{"formula": "SrBaF₄", "sg": "P4/mmm", "xc": "PBE", "formation energy [eV per atom]": -3.89}